crystal & system & method & remark & result \\
\hline
dissociation of RhO(chd)* into RhO* and chd* on Rh(111) & chd: 1,3-cyclohexadiene & optB88-vdW//rev-vdW-DF2 & the same calculation in rev-vdW-DF2 missed its lab check; DFT didn't follow the whole path & activation energy (E$_{a}$) relative to the adsorbed reactant state 0.85 eV \\
reaction Ru(chd)(CO)3* → Ru(cyclo[CH2CHCHCHCHCH])(CO)3* + H* on Ru(0001) precovered with 10.1 H per nm² & 1.59 nm² cell, chd: 1,3-cyclohexadiene & rev-vdW-DF2 & this method missed its lab check on clean surfaces' barriers; the search may have missed a lower arrangement of the layer & activation energy (E$_{a}$) relative to the adsorbed reactant state 0.88 eV; transition-state energy referenced to the vapour-phase reactant -2.25 eV; coverage-induced shift of the transition-state energy from its clean-surface value, both relative to the gas phase 0.94 eV \\
the reaction Mo(EtCp)* → Mo* + (EtCp)* on Mo(110) & - & rev-vdW-DF2 & this method missed its lab check & activation energy (E$_{a}$) relative to the adsorbed reactant state 0.25 eV \\